Simulation summary

At the LAK on r²SCAN geometries level, an O atom (bonded to 1 In and 3 Zn; 3.26 Å from the defect) at an O vacancy (charge +2; the missing O was bonded to 2 In and 1 Ga; nearest metals In at 2.6 Å, In at 2.6 Å, Zn at 2.8 Å, In at 2.9 Å and Ga at 3.1 Å) in amorphous InGaZnO4 cooled from the melt at 270 K/ps (remark: such values missed their lab check; a learned potential made the glass) shows a C_Q (e²qQ/h) of ¹⁷O of 1.54 MHz.